Calculated properties

* SrGeSeO6 (space group No. 149): DFT (r2SCAN) density 4.913 g/cc, average nearest-neighbor distance 1.895 Å, lattice parameter a 4.903 Å, unit cell dimension c 5.443 Å, Se-site bond length averaged over the 6 nearest neighbours 1.807 Å
* ScGaAlN3 (space group Imm2), -0.75% uniaxial strain along [010]: DFT (PBEsol) (remark: doubtful) average lattice thermal conductivity at room temperature 8.312 W m⁻¹ K⁻¹, average κ_L at room temperature (isotopically pure) 8.329 W m⁻¹ K⁻¹
* Li2Sc2Sr3O5Se2 (space group No. 139): MACE-MPA-0 (machine-learned potential) volume 16.8 Å³ per atom
* Al2BP3 (space group No. 156), -1.5% isotropic strain within the (0001) plane: DFT (r2SCAN) volume 17.2 Å³ per atom
* LaN (space group No. 70), at the lattice parameters of LaO: DFT (PBEsol) density of states N(E) averaged over approximately E_F ± 0.4 eV 0.371 states/eV per atom
* Ga2AuPdCa (space group No. 119): r2SCAN-L (remark: doubtful: it includes the strain energy of another functional's geometry) ΔE_f -0.60 eV atom⁻¹
* AgCaF4 (space group No. 140): optB88-vdW density of states N(E) averaged over approximately E_F ± 0.4 eV 0.440 states/eV per atom
* CdSr2O3 (space group No. 164), at the lattice parameters of Ca2CdO3: HSE06+BSE lowest direct exciton binding energy 0.560 eV, BSE refractive index at 589 nm 2.133
* TlPtNb (space group No. 216): DFT (PBEsol) effective mass of electrons 0.15 mₑ
* Ga2Cu2ScY (space group No. 164): DFT (PBEsol) C33 145.5 GPa, C44 52.43 GPa, direction-averaged Drude plasma frequency 4.072 eV, unscreened plasma energy in the basal plane 4.069 eV, c-axis unscreened plasma energy 4.078 eV, ρ_0λ averaged over transport directions 15.80 10⁻¹⁶ Ω m²
* Ru7Ag (space group No. 123), at the lattice parameters of AgCu7: HSE12 density of states N(E) averaged over approximately E_F ± 0.2 eV 0.613 states/eV per atom
* SnKP (space group No. 160): DFT (PBEsol) (remark: doubtful) average electronic part of the relative permittivity 9.166, static refractive index n(0) averaged over directions 3.028
* InAg3Sr2 (space group No. 8), at the lattice parameters of Ba2Ag3In: SG4 density of states N(E) averaged over approximately E_F ± 0.2 eV 0.585 states/eV per atom
* ZnRhZr2 (space group No. 225): LAK density of states N(E) averaged over approximately E_F ± 0.2 eV 0.882 states/eV per atom, average Fermi velocity 3.439 10⁵ m/s
* MnW2Se4Te2 (space group No. 156): PBEsol+SOC (remark: not the ground state) calculated band gap E_g 0.00 eV
* GaInAs2 (space group No. 166): DFT (r2SCAN) density 5.331 g/cc, average nearest-neighbor distance 2.509 Å, lattice parameter a 4.163 Å, unit cell dimension c 41.63 Å, mean shortest distance from As to any other atom 2.440 Å
* Al4GaInSb6 (space group No. 156): DFT (r2SCAN) volume 30.3 Å³ per atom
* Cd5SnS2Te4 (space group No. 8): DFT (r2SCAN) ΔE_f -0.45 eV atom⁻¹
* TiSi2C3 (space group No. 156), [0001] axis strained uniaxially by -1%: evGW0@r2SCAN calculated band gap E_g 1.81 eV
* SnSTe (space group I212121), -1% uniaxial strain along [100]: hybrid DFT (HSE06) calculated minimum direct energy gap 1.879 eV, elastic strain energy 0.196 meV per atom, uniaxial stress σ (positive in tension) -0.170 GPa
* Zn3NbTi2 (space group No. 123): DFT (r2SCAN) product of resistivity and electron mean free path along the c direction 22.84 10⁻¹⁶ Ω m²
* Sr4SeTeS2 (space group No. 65): DFT (PBEsol) ΔE_f -1.99 eV atom⁻¹
* AlYN2 (space group No. 156): QSGW calculated minimum direct energy gap 4.197 eV
* Al4CO4 (space group Cmc21): DFT (PBEsol) (remark: without LO-TO splitting) highest Γ-point phonon frequency 892 cm-1
* ZnCa4O5 (space group No. 79): rigid-ion Morse (force field) lowest ω_opt(Γ) (< 0 if imaginary) 108.1 cm-1
* Ag2Ca (space group No. 74), -1.5% isotropic strain within the (010) plane: DFT (PBEsol) lowest ω_opt(Γ) (< 0 if imaginary) 52.74 cm-1
* MnTi2B2 (space group No. 65): hybrid DFT (HSE06) calculated band gap E_g 0.00 eV
* Pt3Mo5 (space group No. 65): DFT (LDA) (remark: doubtful: it includes the strain energy of another functional's geometry) ΔE_f -0.21 eV atom⁻¹
* B6N2P2SbAs (space group No. 1): PET-MAD-S 1.6 (machine-learned potential) (remark: without LO-TO splitting) highest Γ-point phonon frequency 1342 cm-1
* GaBAs2 (space group R3m), at 7.5 GPa: AM05 volume 16.8 Å³ per atom
* ZnSr2O2Br2 (space group No. 12), +1% isotropic strain within the (100) plane: DFT (LDA) elastic strain energy 1.034 meV per atom, mean in-plane normal stress in the tension-positive convention 0.797 GPa
* Nb3Co2Cu (space group P-3m1), +2% uniaxial strain along [11-20]: DFT (r2SCAN) lowest ω_opt(Γ) (< 0 if imaginary) 107.2 cm-1